compound; space group; case; functional; remark; result
alpha-quartz SiO₂; -; O-site F next to Si-site Al, charge 0, atom: O with 1 Si at 1.59 Å and 1 Al at 1.70 Å, 1.7 Å from the defect; DFT-r2SCAN; -; "ground-state partial charge on oxygen from Bader analysis -1.61 e; Δq_Bader(O) relative to the pristine bulk 0.01 e"
monoclinic HfO2; P21/c; Mg on Hf's site, charge -2, atom: O with 2 Hf at 1.99 to 2.07 Å and 1 Mg at 2.07 Å, 2.1 Å from the defect; DFT-r2SCAN; -; "ground-state partial charge on oxygen from Bader analysis -1.32 e; Δq_Bader(O) relative to the pristine bulk -0.03 e"
hydroxylated α-Al2O3(0001), with 15.3 bridging OH per nm²; -; "surface O atom (bonded to H and 2 Al, and to Hf of the adsorbate; donating 2 H bonds to O; 0.1 Å above the adsorbate-free surface's top heavy atom; one of 2 alike) beside the adsorbed product of the step O-H* + Hf(NEt2)4 → O-Hf(NEt2)3* + HNEt2, coverage 0.73 per nm²"; r2SCAN on r2SCAN+rVV10 geometries; the product may have lower forms; "initial-state Bader charge of O (no core hole) -1.51 e; Bader charge on O in the core-hole state, including the charge of the hole -1.10 e; full span of initial-state O 1s XPS shifts within the set of like atoms (highest − lowest) 0.21 eV"